{"compound": "In3GaAl6As6Sb4", "space_group": "C2", "system": "+1% uniaxial strain along [100]", "method": "r2SCAN", "volume per atom [Å³ per atom]": 27.2}
{"compound": "orthorhombic Cr2MoCo5", "space_group": "#65", "method": "r2SCAN", "ΘD (elastic) [K]": 567.2}
{"compound": "orthorhombic TiSiGe", "space_group": "#38", "method": "LDA", "density of states N(E) averaged over approximately EF ± 0.2 eV [states/eV per atom]": 0.284}
{"compound": "wurtzite GaAs", "system": "under +5.4% shear between [0001] and [1-100]", "method": "PBEsol+D3(BJ)", "strain energy per atom [meV atom⁻¹]": 7.049, "τ_shear [GPa]": 1.851}
{"compound": "tetragonal Hf2Ni2Au", "space_group": "#127", "method": "HISS", "theoretical bandgap energy [eV]": 0.00}
{"compound": "hexagonal RbKHgSb", "space_group": "#186", "method": "LAK", "remark": "doubtful: it includes the strain energy of another functional's geometry", "E_form [eV atom⁻¹]": -0.29}
{"compound": "ordered W0.5Mo0.5S2", "system": "sheet", "method": "HSE06", "remark": "doubtful: it includes the strain energy of another functional's geometry", "E_form [eV atom⁻¹]": -0.91}
{"compound": "triclinic AgSnCl3", "space_group": "#1", "method": "MACE-MPA-0 (machine-learned potential)", "E_form [eV atom⁻¹]": -0.91}
{"compound": "monoclinic Y2FeC2", "space_group": "#12", "system": "ferromagnetic (100) planes stacked antiferromagnetically", "method": "LDA", "remark": "doubtful: it includes the strain energy of another functional's geometry", "ΔE relative to the FM-initialized calculation [meV per Fe atom]": 18.04}
{"compound": "orthorhombic AlMnSb2O8", "space_group": "#65", "system": "constrained to the CrMnSb2O8 lattice", "method": "PBEsol", "magnetization M [μB per atom]": 0.33}
{"compound": "URuSb2", "space_group": "P4/nmm", "method": "r2SCAN", "remark": "doubtful", "volume per atom [Å³ per atom]": 22.9}
{"compound": "orthorhombic ordered TiI2.5Br0.5", "space_group": "#38", "method": "LDA", "density of states N(E) averaged over approximately EF ± 0.2 eV [states/eV per atom]": 0.873}
{"compound": "Mn2Cu9Sb", "space_group": "P4/mmm", "method": "SevenNet-0 (machine-learned potential)", "remark": "without LO-TO splitting", "maximum zone-center phonon frequency (no LO-TO splitting) [cm^-1]": 226}
{"compound": "cubic LaMn7O12", "method": "r2SCAN", "remark": "doubtful: it includes the strain energy of another functional's geometry", "E_form [eV atom⁻¹]": -2.36}
{"compound": "Mg2BeZn2Te5", "space_group": "I-4m2", "system": "-1.6% uniaxial strain along [110]", "method": "r2SCAN", "theoretical bandgap energy [eV]": 2.36}
{"compound": "trigonal ScBiGa2O6", "space_group": "#147", "system": "constrained to the YScGa2O6 lattice", "method": "r2SCAN", "mean nearest-neighbour (NN) spacing [Å]": 1.969, "mean distance between the Bi site and its first-shell neighbors [Å]": 2.372}